Simulation summary

Compound & Theory & Remark & Calculated Tauc bandgap Eg [eV] & Real part of the refractive index at 633 nm \\
\hline
ZrO2–TiO2 glass (91 mol% ZrO2, 9 mol% TiO2) & r2SCAN with HSE06's shift & a learned potential made the glass & 4.670 & 2.202 \\